Computed values

* Hf3Co8Ga (space group R-3m), (0001) surface: PET-MAD, on structures that it relaxed and DFT didn't (remark: on (0001), O next to Hf, H to Co and Hf) ΔE‡(H2O* dissociation, MLIP//MLIP) 0.31 eV, transition-state energy for H2O dissociation (MLIP energies and geometries) -0.935 eV, co-adsorption energy of neighbouring H2O fragments from a machine-learning interatomic potential at its own optimised geometries -2.24 eV
* Ni5O6 (space group C2/m), (10-1) surface: PET-MAD, on structures that it relaxed and DFT didn't (remark: on (10−1), O next to Ni, H to O) ΔE‡(H2O* dissociation, MLIP//MLIP) 0.51 eV, transition-state energy for H2O dissociation (MLIP energies and geometries) -0.43 eV, co-adsorption energy of neighbouring H2O fragments from a machine-learning interatomic potential at its own optimised geometries -0.44 eV
* C15 Ni2Ca (space group Fd-3m), (111) facet: PET-MAD, on structures that it relaxed and DFT didn't (remark: on (111), O next to Ca, H to Ca and Ni) ΔE‡(H2O* dissociation, MLIP//MLIP) 0.13 eV, transition-state energy for H2O dissociation (MLIP energies and geometries) -0.88 eV
* HfCo3Si2 (space group C2/m), (100) surface: PET-MAD, on structures that it relaxed and DFT didn't (remark: on the second side of (100), O next to Hf, H to Co and Hf) ΔE‡(H2O* dissociation, MLIP//MLIP) 0.39 eV, transition-state energy for H2O dissociation (MLIP energies and geometries) -0.653 eV
* orthorhombic FeTaB3 (space group Cmcm), (131) facet: PET-MAD, on structures that it relaxed and DFT didn't (remark: on (131), O next to Ta, H to B, Fe and Ta) ΔE‡(H2O* dissociation, MLIP//MLIP) 0.67 eV, transition-state energy for H2O dissociation (MLIP energies and geometries) -0.259 eV
* Zr2Nb2C3 (space group C2/m), (001) surface: PET-MAD, on structures that it relaxed and DFT didn't (remark: on (001), next to Nb) ΔE‡(H2O* dissociation, MLIP//MLIP) 0.27 eV, transition-state energy for H2O dissociation (MLIP energies and geometries) -0.78 eV
* rhombohedral Mo2TaTi2 (space group R-3m), (11-20) facet: PET-MAD, on structures that it relaxed and DFT didn't (remark: on (11−20), O next to Ti, H to Ta and Ti) ΔE‡(H2O* dissociation, MLIP//MLIP) 0.29 eV, transition-state energy for H2O dissociation (MLIP energies and geometries) -0.533 eV
* inverse perovskite InTi3N, (100) facet: PET-MAD, on structures that it relaxed and DFT didn't (remark: on the Ti2N side of (100), O next to Ti, H to N and Ti) ΔE‡(H2O* dissociation, MLIP//MLIP) 0.32 eV, transition-state energy for H2O dissociation (MLIP energies and geometries) -0.404 eV